Calculated properties

At the GFN1-xTB (tight binding) level, Pb₄STe₃ in C2/m (uniaxial strain ε = +0.75% along [010]) shows a volume of 28.0 Å³/atom.